Q: What does r²SCAN give for AuBe5-type Ni5Zr (111) (No. 216) (outermost layer Ni, subsurface Ni and Zr and, on the other side, outermost layer 3 Ni, subsurface Zr)?
A: The average surface energy is 2.32 J/m2 and the average of the principal surface stresses (mean of both faces, tension positive) is 1.1 N/m.

Q: What does r²SCAN give for Pd2HoGe2 (001) (No. 139) (outermost layer Ho, subsurface Ge and, on the other side, outermost layer Ge, subsurface 2 Pd)?
A: The average surface energy is 1.34 J/m2 and the average of the principal surface stresses (mean of both faces, tension positive) is 0.5 N/m.

Task: estimate the r²SCAN result for Mn13Si3 (100) (No. 99) (outermost layer Mn2Si2, subsurface 4 Mn and, on the other side, outermost layer 4 Mn, subsurface Mn3Si).
Answer: average surface energy 1.80 J/m2 and average of the principal surface stresses (mean of both faces, tension positive) 0.4 N/m

Task: estimate the r²SCAN result for Y4C5 (010) (No. 55) (outermost layer C, subsurface Y, C and C and, on the other side, outermost layer Y, subsurface C and Y).
Answer: average surface energy 1.60 J/m2 and average of the principal surface stresses (mean of both faces, tension positive) 0.8 N/m

Q: What does r²SCAN give for chalcopyrite copper indium diselenide (001) (outermost layer a half-occupied layer of CuIn, subsurface 2 Se)?
A: The average surface energy is 0.68 J/m2 and the average of the principal surface stresses (mean of both faces, tension positive) is 0.6 N/m.

Q: What does r²SCAN give for half-Heusler AlLiSi (100) (outermost layer a half-occupied layer of LiAl, subsurface Si)?
A: The average surface energy is 1.43 J/m2 and the average of the principal surface stresses (mean of both faces, tension positive) is 0.8 N/m.

Q: What does r²SCAN give for Cr2Ag2GeS6 (010) (No. 12) (outermost layer AgCr, subsurface 2 S and, on the other side, outermost layer GeS2, subsurface AgCr)?
A: The average surface energy is 0.62 J/m2, the filled surface-state level above Ev is 0.32 eV, the offset of the empty surface band minimum below the bulk CBM is 0.16 eV and the average of the principal surface stresses (mean of both faces, tension positive) is 0.2 N/m.

Q: What does r²SCAN give for the (021) surface of ScTa4B6 (Cmmm) (ending in Ta over Sc and, on the other side, ending in Ta over B)?
A: The average surface energy is 4.12 J/m2 and the average of the principal surface stresses (mean of both faces, tension positive) is 2.3 N/m.

Task: estimate the r²SCAN result for FeHfSi2 (001) (No. 71) (outermost layer Fe2Si4, subsurface 2 Hf and, on the other side, outermost layer 2 Hf, subsurface 2 Si).
Answer: average surface energy 2.08 J/m2 and average of the principal surface stresses (mean of both faces, tension positive) 1.8 N/m

Q: What does r²SCAN give for FeCu4La4BaO13 (110) (No. 83) (outermost layer BaFeO, subsurface O and, on the other side, outermost layer O, subsurface LaO)?
A: The average surface energy is 1.20 J/m2 and the average of the principal surface stresses (mean of both faces, tension positive) is 1.0 N/m.

Task: estimate the r²SCAN result for RuNiLaSi2 (001) (No. 119) (outermost layer Si, subsurface NiRu and, on the other side, outermost layer La, subsurface Si).
Answer: average surface energy 1.37 J/m2 and average of the principal surface stresses (mean of both faces, tension positive) 0.8 N/m

Task: estimate the r²SCAN result for Y5La11O24 (011) (No. 5) (outermost layer 3 O, subsurface 3 O and O and, on the other side, outermost layer 3 O, subsurface 3 O and 6 O).
Answer: average surface energy 0.80 J/m2, filled surface-state level above Ev 0.37 eV and average of the principal surface stresses (mean of both faces, tension positive) 0.4 N/m